formula; space group; system; method; remark; result
Al3As2Sb; P3m1; -; LDA; -; CBM effective mass 0.08 mₑ
Cr3Ge; Pm-3m; (111)-plane biaxial strain: -0.75%; r2SCAN; -; V/N 11.9 A^3/atom
Al2As3Ga; I-4m2; (001) biaxial strain, ε∥ = +2%, ε⊥ = 0; PBE; doubtful; static dielectric constant κ 14.2
MoTaC2; P-3m1; -; PBE; -; V/N 11.1 A^3/atom
TaVS5; Pm; at 5 GPa; LDA; -; theoretical electronic band gap 0.00 eV
GeSiTi2; Pmmm; (001)-plane biaxial strain: -0.5%; PBEsol; -; theoretical electronic band gap 0.00 eV
Ba2O6SnTi; P4/mmm; +4.5% strain along [110], no Poisson relaxation; PBE; doubtful; hole effective mass (harmonic mean over directions) 1.200 mₑ
marcasite-type As2Ru; -; (001)-plane biaxial strain: +2%; r2SCAN; -; "E_strained − E_unstrained 16.82 meV per atom; half-trace of the in-plane stress tensor (compression negative) 7.663 GPa"
GeMg2O6Ti; R3; (0001)-plane biaxial strain: +1.5%; PBEsol; -; V/N 10.2 A^3/atom
NbRuCo2; Pmm2; -; PBEsol; -; D(E) averaged from about 0.4 eV below to about 0.4 eV above EF 1.071 states/eV per atom
CoMn; Pm-3m; -; PBE; -; V/N 11.7 A^3/atom
Ni2InBi; P4mm; at 16 GPa; PBE; -; "D(E) averaged from about 0.2 eV below to about 0.2 eV above EF 0.375 states/eV per atom; average Fermi velocity 5.854 10⁵ m/s"